With ωB97M-V//ωB97X-D3(BJ), we obtain for the gas-phase dissociation SeH(tBu)⁻ (in loosely held pieces) → Se(tBu)⁻ + H (remark: not checked against measurements; the ion is at best metastable) a fragmentation energy at 0 K of 1.19 eV. With GGA-PBEsol, we obtain for interstitial N at the coincidence interface of RuAl(110) with Ti(0001) (one solute atom per 1.26 nm², matched at 10:18 surface cells, rotated by 5.3°, Ti strained by -2.2% and -4.2%) (remark: the same calculation in r2SCAN missed its lab check; an idealized interface, with no sites tried inside the Ti; the conductor would break within itself first) a Rice-Wang change in cleavage work per impurity atom (negative when embrittling), impurity left on the RuAl side of the cleaved interface of 0.99 eV. Calculations on wz-GaN with a cation-site Sc concentration of 25% (ε = +2% (biaxial), (0001) film, Ga36Sc12N48 SQS supercell, collective wurtzite-to-wurtzite inversion via the layered-hexagonal geometry) with GGA-PBEsol (remark: not checked against measurements) yield a ferroelectric switching barrier of 262.9 meV per formula unit and an energy of the switched state relative to the initial state, with the dopant sites unchanged of 2.1 meV per formula unit. With RPBE on rescaled r2SCAN geometries, we obtain for an unsupported 0.67-nm-thick nanosheet with (110) faces, made of rhodium (space group #225) (5 atomic planes, ordered array of 9.8 H adatoms per nm² on the upper surface, at 300 K, current flow in the [1-10] direction) (remark: not checked against measurements; functionals differ widely on its moments) a Sharvin conductance per unit width of 13.4 G₀/nm, a ballistic conductance per unit cross-sectional area of 1.53 ×10¹⁵ S/m², a ballistic conductance per unit area relative to bulk of 0.676, a conductivity relative to bulk at the same constant relaxation time of 0.508 and a fraction of the adsorbate-free film's ballistic conductance along the same lattice direction of 0.897. Calculations on the etch step H(g) → H (on its neighbour Si), with the surface's Si-Si parted (the first reaction of H• near the Ge-Si back bond of (*Si)2(*SiH)GeH; Ge in place of the reacting Si atom) on Si(100)-(2×1), with one H on each dimer atom (1.18 nm² cell) with HSE06-D3(BJ)//r2SCAN+rVV10 (remark: not checked against measurements) yield a ΔE_rxn (separated reactants → product) of -0.96 eV. With HISS, we obtain for oxygen vacancy in amorphous mixed In–Ga oxide, metal ratio In:Ga = 1:2 (EF at CBM, ½O2 as reference state, 180-atom structure no. 8) (remark: a learned potential made the glass; not checked against measurements) a formation energy E^f[X^q] of the lowest-energy site, q = 0 of 2.55 eV. With HSE06-D3(BJ)//r2SCAN+rVV10, we obtain for the reaction N-H* + HfCl4 → N-HfCl3* + HCl at a full inhibitor layer of CF3COOH (bound by CF3COOH + NH2* → C2O2F3* + NH3; 3.4 per nm²) on amorphous Si3N4 with 4.3 NH2 and 4.3 NH per 100 Å² of surface (supercell area of 1.16 nm²) (remark: not checked against measurements; from a constrained structure, not a true saddle; its edge-sharing tetrahedra may be unusually reactive; one patch of a glass that a learned potential made; the slab has a lower form) a transition-state energy relative to the separated reactants of 0.40 eV, an activation barrier from the adsorbed state of 1.43 eV and an inhibitor-induced shift in transition-state energy (inhibited minus uninhibited surface, each at its best site) of 1.90 eV. Calculations on a free-standing (110) film of 6 cation layers cut from tetragonal (P42/nmc) Hf0.5Zr0.5O2 (indexed on a 3.6 × 3.6 × 5.2 Å cell, Hf and Zr in alternate planes, with 1 × (O replaced by NH) on each face per 26 Å² cell) with HSE06 on r2SCAN+rVV10 geometries (remark: not checked against measurements; it may have no barrier to the lower form; sensitive to the arrangement of H; only metastable; the k-mesh can miss a band edge) yield an average ionization potential of the two surfaces of 6.30 eV, an average electron affinity (EA) of the top and bottom surfaces of 2.30 eV and a calculated band gap (counting any surface states) of 4.00 eV. Calculations on gaseous W(CO)5(NCMe) (name: (acetonitrile)pentacarbonyltungsten) with PBE0-D3(BJ)//ωB97X-D3(BJ) (remark: not checked against measurements) yield a vertical IP of 7.48 eV, an adiabatic ionisation potential (AIP) of 7.38 eV, a vertical EA of 0.40 eV, an adiabatic electron affinity (anion is a weakly bound complex of fragments) of 1.08 eV and a VDE (anion optimizes to a loose complex of fragments) of 2.82 eV. With r2SCAN-D4//ωB97X-D3(BJ), we obtain for the gas-phase dissociative ionization e⁻ + WCl4(OH) → WCl3(OH) + Cl⁺ + 2 e⁻ (remark: not checked against measurements) a 0 K thermochemical threshold energy of 16.42 eV. Calculations on an In atom (neighbours O at 2.07, 2.18, 2.19, 2.29 and 2.47 Å; H at 1.83 Å; nearest metal Zn at 2.86 Å; 1.83 Å from the defect) at interstitial H (charge -1; as H on metal; nearest metals In at 1.8 Å, Zn at 1.9 Å, In at 2.3 Å, Ga at 2.5 Å and Zn at 3.4 Å) in amorphous indium gallium zinc oxide with an atomic ratio of In:Ga:Zn = 5:1:3 with LAK on r2SCAN geometries (remark: such values missed their lab check, which had only other elements; a learned potential made the glass; usually not the lowest form at this charge) yield a QCC C_Q for In-115 of -290 MHz and an EFG asymmetry parameter η of 0.01. Calculations on the reaction CH3CO* + O* → CH2CO* + OH* on Mo(110) with rev-vdW-DF2 yield a C–H distance in the transition state, breaking bond of 1.49 Å, a forming H-O bond distance at the TS of 1.21 Å, a ν‡ (magnitude of the imaginary frequency, fixed slab) of 1345 cm⁻¹, a q_Bader(ads) at the TS of -1.94 e and a zero-point energy correction to the forward activation energy of -0.12 eV.